First-principles data

Formula	Space group	System	Method	Remark	DOS near E<sub>F</sub> (about ±0.2 eV) [states/eV per atom]
TaNb<sub>6</sub>	I4/mmm	+1.6% biaxial strain in the (001) plane	hybrid DFT (HSE06)	doubtful: the k-mesh, or the interpolation on it, may be too coarse	1.178